Simulation summary

Calculations on NaLiLa$_6$Co$_4$Zn$_2$B$_4$ (space group P4mm) with r2SCAN+rVV10 yield a ρ$_{calc}$ of 5.66 g/cm3, an energy relative to the most stable decomposition products of 33 meV atom⁻¹, an energy of cohesion of 4.55 eV atom⁻¹ and a DOS(E$_F$) of 0.67 per eV per atom.
In experiments on ZnV2O6 (C2), the density is 4350 kg/m³. With r2SCAN+rVV10, we obtain for ZnV$_2$O$_6$ (space group Ccce) a ρ$_{calc}$ of 4.19 g/cm3, an energy relative to the most stable decomposition products of 120 meV atom⁻¹ and an energy of cohesion of 5.44 eV atom⁻¹.
When InCl (P213) is measured, the cohesive energy is 2.95 eV per atom. When InCl (cubic, P213) is measured, the density is 4.19 g/cm³ (298 K). With r2SCAN+rVV10, we obtain for InCl (space group P4/nmm) a ρ$_{calc}$ of 4.39 g/cm3, an energy relative to the most stable decomposition products of 34 meV atom⁻¹ and an energy of cohesion of 2.96 eV atom⁻¹.
Calculations on KCaBiF6 (space group Cmcm) with DFT (r2SCAN) yield a ρ$_{calc}$ of 4.87 g/cm3 and an energy of cohesion of 4.41 eV atom⁻¹.
With DFT (r2SCAN), we obtain for ordered Sr$_{0.5}$Ca$_{0.5}$Ni$_2$ (space group F$\bar{4}$3m) a ρ$_{calc}$ of 6.35 g/cm3, an energy relative to the most stable decomposition products of 90 meV atom⁻¹, an energy of cohesion of 3.75 eV atom⁻¹ and a DOS(E$_F$) of 0.80 per eV per atom.
Calculations on Nb14C6NTe7Se7 (space group P321) with r2SCAN+rVV10 yield a ρ$_{calc}$ of 7.04 g/cm3, an energy relative to the most stable decomposition products of 25 meV atom⁻¹, an energy of cohesion of 6.00 eV atom⁻¹ and a DOS(E$_F$) of 0.32 per eV per atom.
With r2SCAN+rVV10, we obtain for In$_3$Se$_4$S (space group Cm) a ρ$_{calc}$ of 5.33 g/cm3, an energy relative to the most stable decomposition products of 65 meV atom⁻¹, an energy of cohesion of 3.32 eV atom⁻¹ and a DOS(E$_F$) of 0.36 per eV per atom.
Calculations on Al$_4$Mo$_2$O$_9$ (space group P$\bar{3}$c1) with r2SCAN+U yield a ρ$_{calc}$ of 5.13 g/cm3 and an energy relative to the most stable decomposition products of 22 meV atom⁻¹.